Computed values

MnNiN2 in I-42d, Pt atom occupying a Ni lattice site (Pt_Ni), 1 in every 8 substituted / PBEsol / substitution energy E_sub 1.50 eV
Li7TaO6 in R3, Mn atom occupying a Li lattice site (Mn_Li) (site 1 of 3), 1 in every 14 substituted / r2SCAN+rVV10 / substitution energy E_sub 3.36 eV